Simulation summary

Q: What does rev-vdW-DF2 give for COOH* on Rh(111) at an acac precoverage of 1.3 nm⁻² (1.57 nm² cell, acac: acetylacetonate)?
A: The nearest surface Rh distance from adsorbate O is 2.17 angstrom, the nearest surface Rh distance from adsorbate C is 1.98 angstrom, the longest oxygen-carbon bond length in the adsorbate is 1.32 angstrom and the intra-adsorbate O–H bond length is 1.00 angstrom.